Simulation summary

compound & space group & system & functional & remark & result \\
\hline
Hf2N2S & P-3m1 & self-trapped electron & DFT-r2SCAN & no self-trapped carrier was found & polaron binding energy 0.00 eV \\
Li$_{2}$HfF$_{6}$ & #162 & F vacancy, in the growth that favours it most & r2SCAN with HSE06 band edges & further charges may be stable & ΔE$_{f}$(q = +1) with the Fermi energy at the VBM -5.63 eV; ΔE$_{f}$(q = 0) with the Fermi energy at the VBM 1.94 eV; ΔE$_{f}$(q = -1) with the Fermi energy at the VBM 10.78 eV \\
LuBi(BO$_{3}$)$_{2}$ & #148 & N replacing O & DD-RSH-CAM & - & (0/-1) acceptor level above the valence band 2.57 eV; (0/-1) acceptor level below the conduction band 3.92 eV \\
C$_{12}$H$_{12}$BN$_{8}$Tl(100) slab & #2 & Tl termination above H, from the bulk band edges & DFT-HSE06 & - & ionization energy 6.1 eV \\